Simulation summary

Ni2NbZr3 (Fd-3m, #227); r2SCAN meta-GGA; density: 7.51 g/cc; decomposition energy (negative if stable): 102 meV atom⁻¹; crystal binding energy relative to isolated atoms: 5.67 eV atom⁻¹; density of states at the Fermi level: 1.10 per eV per atom
InCo2AgTe6 (R-3m, #166); r2SCAN+rVV10; density: 7.51 g/cc; decomposition energy (negative if stable): 144 meV atom⁻¹; crystal binding energy relative to isolated atoms: 3.18 eV atom⁻¹; density of states at the Fermi level: 0.38 per eV per atom